compound & case & method & remark & Bader net atomic charge of the reacting W at the saddle point [e] & Bader net atomic charge of the reacting C at the saddle point [e] & Bader net atomic charge of the reacting H at the saddle point [e] \\
\hline
W (110), bare & reaction AlMe3 → C3H8Al* + H* (by C-H scission; AlMe3 = trimethylaluminium) at a full inhibitor layer of butanethiol (bound by BuSH → C4H9S* + ½ H2; 6.1 per nm²), cell footprint 1.48 nm² & r²SCAN+rVV10 & the inhibitors move aside, over an unknown barrier & 0.20 & -0.89 & -0.12 \\
bare tetragonal W2N(001), of the β-Mo2N type & reaction Hf(NMe2)4 → C8H23HfN4* + H* (by C-H scission, on the surface's metal atoms; Hf(NMe2)4 = tetrakis(dimethylamido)hafnium), 1.46 nm² cell & r²SCAN+rVV10 & the slab has a lower form & 1.11 & 0.15 & -0.17 \\